L10 PdMn in P4/mmm / PBEsol / room-temperature resistivity: 12.0 μΩ-cm
Ti4SiN2 in Cmcm / r2SCAN / room-temperature resistivity: 48.0 μΩ-cm